Calculated properties

## triclinic PbBiAsO5 [P-1]
LMBJ results
remark: doubtful
hole conductivity effective mass (directional harmonic mean): 1.516 m0

## tetragonal ZnCdTe2 [P-4m2], under uniaxial strain of +3% in the [110] direction, other dimensions fixed
DFT (PBEsol) results
calculated direct band gap: 0.696 eV